r2SCAN+rVV10 gives an O atom (in C3H6O; bonded to C, and to Si of the surface) of reacted acetone (turned into C4H9O (with CH3 from the slab, on Si)) on α-cristobalite SiO2(101) with 2.4 OSiMe3 and 2.4 OH per nm² (coverage 0.61 per nm²) (remark: one of several forms of this termination; other products may be lower) an internuclear distance of the oxygen-carbon bond of 1.44 Å, an O–Si bond length to the surface of 1.63 Å and a vertical position with respect to the top non-H surface atom prior to adsorption of -0.6 Å.
B2GP-PLYP-D3(BJ)//ωB97X-D3(BJ) gives gaseous SnCl⁻ (triplet, anion of: tin monochloride) (remark: the singlet is spin-contaminated, so the true gap is probably about twice this) a ΔE(triplet → singlet) excluding zero-point energy of 0.23 eV.